Compound, Symmetry, Case, Method, Result, measured
Bi3AlSb2O11, Pc, -, DFT (r2SCAN), minimum Al–O interatomic distance 1.88 Å; minimum Sb–O interatomic distance 1.96 Å; minimum Bi–O interatomic distance 2.15 Å, -
La₂PdAu₃In₄, "P-4m2, #115", -, DFT (r2SCAN), L* (CIELAB colour) 77; CIELAB red-green coordinate a* 8; CIELAB yellow-blue coordinate b* 9; CIELAB chroma 12, -
Ca₃Co₈B₆, "Fmmm, #69", -, DFT (r2SCAN), minimum Co–B interatomic distance 1.98 Å; minimum Ca–B interatomic distance 2.78 Å; minimum Ca–Co interatomic distance 2.83 Å, -
ScCr₂Te₄, "C2/m, #12", -, hybrid DFT (HSE06), theoretical band gap 0.00 eV, -
CaCoGa₃, "Pnma, #62", -, DFT (r2SCAN), average atomic basin volume of calcium from Bader analysis 14.2 Å3; average atomic basin volume of cobalt from Bader analysis 15.1 Å3; average atomic basin volume of gallium from Bader analysis 19.6 Å3, -
Na₃LiCrSbO₆, "C2, #5", -, r2SCAN+U, energy separation to the next valence band of the same spin 0.03 eV, -
La₆Sn₂BiSe₃, "C2/m, #12", -, r2SCAN+rVV10, theoretical band gap 0.00 eV, -
Ba₂Ag₃Zn₄In, "P-4m2, #115", -, DFT (r2SCAN), avg. Bader charge (Ba) 1.26 e; avg. Bader charge (Ag) -0.62 e; avg. Bader charge (Zn) -0.11 e; avg. Bader charge (In) -0.23 e, -
PbCo₂(HPO₃)₃, "Cm, #8", -, r2SCAN+U, "B/G ratio 2.37; longitudinal speed of sound 5.24 km s⁻¹; transverse speed of sound 2.72 km s⁻¹; average sound speed v_avg 3.05 km s⁻¹; Debye temperature TD 401 K; κL,min 1.2 W m-1 K-1", -
Cu3(CO3)2(OH)2, P21/c, -, r2SCAN shifted to the HSE06 gap, long-wavelength limit of the optical refractive index n∞ 1.78; optical dielectric constant 3.15; refractive index at a wavelength of 589 nm 1.82; long-wavelength Δn 0.083; birefringence Δn at 589 nm 0.086; Abbe value 24, "refractive index = 1.73 (azurite, at 589 nm), size of the birefringence = 0.11 (azurite, natural mineral)"
BaHgP₂O₇, "P-1, #2", -, DFT (r2SCAN), number of 2p electrons per oxygen atom in filled states 5.1; barycentre of the filled part of the O 2p band referenced to the valence band edge Ev -2.96 eV, -
Ca₃As₂, "R-3c, #167", -, r2SCAN+rVV10, cell volume per atom 30.7 Å3/atom, -
EuPdAl₄Si₂, "P4/mmm, #123", -, DFT (r2SCAN), "ħω_p 3.52 eV; rms electron group velocity at EF 5.76 ×10⁵ m/s; interconnect figure of merit ρλ 25.8 ×10⁻¹⁶ Ω m²; minimum plasma energy ħω_p 2.86 eV; ωp,max 3.81 eV; ρλ product along the best axis 22.8 ×10⁻¹⁶ Ω m²", -
MnPd₇As₂Te₂, "I4/mmm, #139", -, DFT (r2SCAN), magnetization 0.23 T; spin polarisation at the Fermi level 18 %, -
YSc₂Zn, "Immm, #71", -, DFT (r2SCAN), L* (CIELAB colour) 76; CIELAB red-green coordinate a* -2; CIELAB yellow-blue coordinate b* 0.00; CIELAB chroma 2, -
NiFe(PO₄)₂, "P2₁/m, #11", -, r2SCAN+U, minimum P–O interatomic distance 1.51 Å; minimum Ni–O interatomic distance 1.86 Å; minimum Fe–O interatomic distance 1.93 Å, -
Mo₃Te₂Se₇Br₁₀, "P-1, #2", -, r2SCAN+rVV10, Se–Se nearest-neighbor distance 2.31 Å; minimum Mo–Se interatomic distance 2.46 Å; minimum Te–Br interatomic distance 2.50 Å; minimum Mo–Br interatomic distance 2.63 Å, -
C₈H₁₀N₂O₂, "P2₁, #4", -, r2SCAN+rVV10, energy above the convex hull 231 meV atom⁻¹; atomization energy per atom 4.76 eV per atom; density ρ 1.43 g/cm³, -
Zr₆VSb₂, "P-62m, #189", Sb-121 Mossbauer data, DFT (r2SCAN), isomeric shift of Sb referred to InSb 2.12 mm/s; eQV_zz(Sb) -0.76 mm/s; electric field gradient Vzz at Sb 1.74 ×10²¹ V/m²; antimony electric field gradient (EFG) asymmetry parameter 0.29, -
Ce₄FeO₁₀, "P2/c, #13", -, r2SCAN+U shifted to the HSE06 gap, long-wavelength limit of the optical refractive index n∞ 2.47; optical dielectric constant 6.12; refractive index at a wavelength of 589 nm 2.73; long-wavelength Δn 0.164; birefringence Δn at 589 nm 0.295; photon energy at which the direct absorption coefficient reaches 1 μm⁻¹ 2.21 eV, -
BaAuSn₂Ge, "I4mm, #107", -, DFT (r2SCAN), C11 94.9 GPa; C12 44.1 GPa; C13 41.5 GPa; C33 96.8 GPa; C44 36.8 GPa; C66 26.9 GPa, -
Y₂Co₁₄B, "P4₂/mnm, #136", -, DFT (r2SCAN), magnetic moment per atom 1.27 μB/atom, saturation moment per atom = 1.08 μB (295 K)
Tl2AgCuBr5, Cmc21, -, r2SCAN+U+rVV10, E_f -0.65 eV per atom, -
Sr4SeS3, C2/m, -, r2SCAN+rVV10, average atomic basin volume of strontium from Bader analysis 19.0 Å3; average atomic basin volume of selenium from Bader analysis 39.5 Å3; average atomic basin volume of sulfur from Bader analysis 36.1 Å3, -
RbAgZrTe2S, P21/m, -, r2SCAN+rVV10, average atomic basin volume of rubidium from Bader analysis 27.7 Å3; average atomic basin volume of silver from Bader analysis 20.8 Å3; average atomic basin volume of zirconium from Bader analysis 14.0 Å3; average atomic basin volume of tellurium from Bader analysis 40.9 Å3; average atomic basin volume of sulfur from Bader analysis 28.4 Å3, -
Ni3As2, Ibam, -, DFT (r2SCAN), interband imaginary permittivity ε″ at 3 eV 13; interband imaginary permittivity ε″ at 5 eV 8.8, -
YScAl₆, "P-6m2, #187", -, DFT (r2SCAN), "ħω_p 4.58 eV; rms electron group velocity at EF 6.28 ×10⁵ m/s; interconnect figure of merit ρλ 15.7 ×10⁻¹⁶ Ω m²; minimum plasma energy ħω_p 4.12 eV; ωp,max 5.38 eV; ρλ product along the best axis 11.8 ×10⁻¹⁶ Ω m²", -
elpasolite Cs₂NaScCl₆, -, -, r2SCAN+rVV10, frequency of the uppermost Cl NQR line 5.37 MHz, -
Zr₃Rh₂CuAl₃, "P-62m, #189", -, DFT (r2SCAN), average atomic basin volume of zirconium from Bader analysis 14.1 Å3; average atomic basin volume of rhodium from Bader analysis 25.3 Å3; average atomic basin volume of copper from Bader analysis 23.8 Å3; average atomic basin volume of aluminum from Bader analysis 12.0 Å3, -
BaGa2Sn3, P6/mmm, -, DFT (r2SCAN), ρλ along the worst axis 21.1 ×10⁻¹⁶ Ω m², -
CrTa2O5N, Cmmm, -, r2SCAN+U, magnitude of the Cr spin magnetic moment with spin-orbit coupling 2.45 μB, -
Rb₂NaMgCl₅, "Cmc2₁, #36", -, r2SCAN+rVV10, electron effective mass for density of states calculations 0.43 m_0; effective density of states for electrons at room temperature 7.1e+18 cm⁻³; energy separation to the next conduction band 0.62 eV; effective hole mass 4.0 m_0; valence-band density-of-states effective mass 7.9 m_0; effective density of states in the valence band at room temperature 5.6e+20 cm⁻³, -